CaAgNiP2 [#119] / MACE-MPA-0 (machine-learned potential) / enthalpy of formation: -0.53 eV atom⁻¹
ε-TaN [#189] / DFT (PBE) / enthalpy of formation: -1.18 eV atom⁻¹ [measured: TaN (phase not stated): formation enthalpy -242.62 kJ/mol (298 K)]
MgAlPO5 [#14] / RPBE (remark: doubtful: it includes the strain energy of another functional's geometry) / enthalpy of formation: -2.58 eV atom⁻¹ [measured: MgAlPO5 (phase not stated): formation enthalpy -2394 kJ/mol]
AlScO3 [#12] / SevenNet-l3i5 (machine-learned potential) / enthalpy of formation: -3.17 eV atom⁻¹
Mg5Zn2O7 [#12] / r2SCAN meta-GGA / enthalpy of formation: -2.56 eV atom⁻¹
Ta5NbFe7 [#160] / DFT (PBEsol) / enthalpy of formation: -0.23 eV atom⁻¹
tetragonal WO3 [#129] / r2SCAN meta-GGA / enthalpy of formation: -2.26 eV atom⁻¹ [measured: WO3 (P21/c): formation enthalpy -201.45 kcal/mol, or -2.1839 eV/atom (298 K, yellow form)]
FeCoPd [#107] / PET-OMat-S (machine-learned potential) (remark: doubtful: it relaxed to a cell whose proportions differ from the given one's by over 8%) / enthalpy of formation: 0.01 eV atom⁻¹